compound; symmetry; theory; mean distance d_avg of the 4 nearest atoms from the Hg site [angstrom]
Hg2SSe; Cm; DFT (PBEsol); 2.607
MgHgO2; Cm; DFT (PBE); 2.279
Hg3S3SeZn; Pm; DFT (r2SCAN); 2.585
Hg2S2SeZn; Cm; DFT-LDA; 2.560